ωB97X-D3(BJ) run on activated complex through which HBr oxidatively adds to PtCl₂(CO) in the gas phase to yield PtHBrCl₂(CO), singlet path finished: Br-H distance (breaking bond) = 2.00 Å, Br-H Mayer bond order (breaking bond) = 0.31, Pt-Br distance (forming bond) = 2.40 Å, Pt-Br Mayer bond order (forming bond) = 0.74, Pt-H distance (forming bond) = 1.57 Å, Pt-H Mayer bond order (forming bond) = 0.70